{"formula": "the gas-phase dissociative electron attachment e⁻ + AsH2I → AsH2⁻ + I", "xc": "PBE0-D3(BJ)//ωB97X-D3(BJ)", "remark": "not checked against measurements", "thermodynamic threshold energy at 0 K [eV]": 0.94}
{"formula": "Cl-atom loss on electron ionization of gaseous InFCl₂ (products: InFCl⁺ + Cl + 2 e⁻)", "xc": "CCSD(T)//ωB97X-D3(BJ)", "remark": "not checked against measurements", "thermodynamic threshold energy at 0 K [eV]": 12.17}
{"formula": "the gas-phase dissociative ionization e⁻ + AlCl2(StBu) → AlCl2⁺ + StBu + 2 e⁻", "xc": "r2SCAN-D4//ωB97X-D3(BJ)", "remark": "not checked against measurements", "thermodynamic threshold energy at 0 K [eV]": 11.64}
{"formula": "the gas-phase ion-pair formation e⁻ + Mo(PF3)4 → Mo(PF3)3⁺ + PF3⁻ + e⁻", "xc": "PBE0-D3(BJ)//ωB97X-D3(BJ)", "remark": "not checked against measurements", "thermodynamic threshold energy at 0 K [eV]": 9.89}
{"formula": "gas-phase dissociative ionization e⁻ + PhSH → Ph⁺ + SH + 2 e⁻", "case": "parent molecule: benzenethiol", "xc": "B2GP-PLYP-D3(BJ)//ωB97X-D3(BJ)", "remark": "not checked against measurements", "thermodynamic threshold energy at 0 K [eV]": 11.87}
{"formula": "dissociative ionization of gaseous PtCl₂(CO) by electron impact to give PtCl₂ + CO⁺ + 2 e⁻", "xc": "PBE0-D3(BJ)//ωB97X-D3(BJ)", "remark": "not checked against measurements", "thermodynamic threshold energy at 0 K [eV]": 15.72}
{"formula": "e + SnH₃(C2H3) → SnH₃ + C₂H₃⁻ (dissociative attachment, gas phase)", "xc": "PBE0-D3(BJ)//ωB97X-D3(BJ)", "remark": "not checked against measurements", "thermodynamic threshold energy at 0 K [eV]": 2.60}
{"formula": "gas-phase dissociative ionization e⁻ + GaBr3(OMe2) → GaBr2(OMe2) + Br⁺ + 2 e⁻", "xc": "ωB97M-V//ωB97X-D3(BJ)", "remark": "not checked against measurements", "thermodynamic threshold energy at 0 K [eV]": 15.40}